Computed values

fluorinated monoclinic HfO2(-111), with 18.3 F per nm², one impact of a neutral 5 eV F atom, incident along the normal, on a line that passes 1.14 Å from F 1.0 Å above the top and 1.30 Å from Hf 0.5 Å below the top, slab at 0 K, at the moment of the greatest force on the projectile; PBEsol on r2SCAN geometries (remark: not checked against measurements; one trajectory, not a mean); potential energy relative to the slab at rest and the projectile at infinity: 0.80 eV
clean W(100), one impact of a neutral 8 eV He atom, incident along the normal, on a line that passes 1.86 Å from W at the top and 1.99 Å from W at the top, slab at 0 K, at the moment of the greatest force on the projectile; r2SCAN (remark: not checked against measurements; one trajectory, not a mean); potential energy relative to the slab at rest and the projectile at infinity: 6.52 eV
bare Pt(111), one impact of a neutral 4 eV Xe atom, incident at 45° from the normal, on a line that passes 0.92 Å from Pt at the top and 1.05 Å from Pt at the top, slab at 0 K, at the moment of the greatest force on the projectile; r2SCAN (remark: not checked against measurements; one trajectory, not a mean); potential energy relative to the slab at rest and the projectile at infinity: 1.95 eV
graphite cut parallel to the (0001) plane, one impact of a neutral 5 eV Ar atom, incident angle 45° (0° = normal), undeflected path 1.26 Å from one C and 0.43 Å from a second, both in the topmost layer, sample at 0 K, frame with the highest force on the projectile; r2SCAN (remark: not checked against measurements; one trajectory, not a mean); potential energy relative to the slab at rest and the projectile at infinity: 1.71 eV
rearranged form of amorphous SiO2 with F, one impact of a neutral 25 eV H atom, incident along the normal, aimed at a point 0.1 Å from the highest Si atom, on a line that passes 0.89 Å from F 0.8 Å above the top and 0.10 Å from Si 0.4 Å below the top, slab at 0 K, at the moment of the greatest force on the projectile; PBEsol on r2SCAN geometries (remark: not checked against measurements; one trajectory, not a mean; a learned potential made the glass); potential energy relative to the slab at rest and the projectile at infinity: 18.47 eV
bare Si(100) p(2x2) slab with tilted dimers, one impact of a neutral 15 eV Ar atom, incident along the normal, on a line that passes 1.79 Å from Si at the top and 0.84 Å from Si 1.4 Å below the top, slab at 0 K, at the moment of the greatest force on the projectile; PBEsol on r2SCAN geometries (remark: not checked against measurements; one trajectory, not a mean); potential energy relative to the slab at rest and the projectile at infinity: 5.14 eV
clean Cu(111), one impact of a neutral 50 eV Ar atom, 0° off normal, aimed 0.1 Å from the uppermost Cu, initial line of flight 0.10 Å from top Cu and 1.36 Å from Cu at depth 2.1 Å, T_sub = 0 K, at the time step with the largest force on the projectile; r2SCAN+rVV10 on r2SCAN geometries (remark: not checked against measurements; one trajectory, not a mean); potential energy relative to the slab at rest and the projectile at infinity: 31.59 eV